Calculated properties

r²SCAN run on rhombohedral Pb₂NaCsBr₆ in R3, neutral Br vacancy (site 2 of 2), vs. pure elements, 30 atoms/cell finished: defect formation energy = 3.12 eV
r²SCAN run on Ca3Cu8Ga3 in P-1, neutral Ga-on-Cu antisite (next to 3 Ca, 3 Cu and 4 Ga), 28-atom cell, from the pure elements finished: defect formation energy = -0.23 eV
GGA-PBEsol run on trigonal Al₂NbHf₅C₄ in P3m1, neutral Al vacancy (next to 6 Al, 3 Hf and 3 Nb), vs. pure elements, 36 atoms/cell finished: defect formation energy = 3.18 eV
HSE run on In2Al4AsSb5 in P1, neutral As-on-Sb antisite (site 1 of 5), 24-atom cell, from the pure elements (remark: doubtful: it includes the strain energy of another functional's geometry) finished: defect formation energy = -0.38 eV